Calculated properties

At the rVV10 level, monoclinic ordered AuBr1.5Cl0.5 (Pm) (at 8 GPa) shows an average volume per atom of 22.0 Å^3/atom.

At the GGA-PBEsol level, tetragonal Rh2RuZn (P4/mmm) shows an incompressibility of 245 GPa.

At the r2SCAN+D3(BJ) level, SiSbH (P3m1) shows an average volume per atom of 23.1 Å^3/atom.

At the HSE06 level, tetragonal Ag6AlCd (P4/mmm) (remark: doubtful: it includes the strain energy of another functional's geometry) shows an enthalpy of formation of -0.05 eV per atom.

At the r2SCAN+SOC level, tetragonal CeCoGe3 (I4mm) shows a computed Eg of 0.00 eV. Measurements on it find a band gap of 0 eV (BaNiSn3 type, a metal, no gap).

According to SCAN0, rhombohedral CdLa2O6Si (R-3) has a computed Eg (direct) of 6.995 eV.

At the GGA-PBEsol level, triclinic Hg2S3SeSi (P1) shows an average volume per atom of 23.3 Å^3/atom.

According to rVV10, rhombohedral HfSe2 (hafnium diselenide) (R-3m) has an average volume per atom of 26.4 Å^3/atom.